First-principles data

Calculations on O substituting for F (4-fold site) in NaF3 in R-3m (1 in 24) with HSE06 yield a theoretical largest spacing between adjacent energy levels near the Fermi level of 1.442 eV, a theoretical energy gap between occupied and unoccupied states of 1.327 eV, a net μ_spin per cell of 1 μ_B and a largest on-site spin moment of 0.658 μ_B.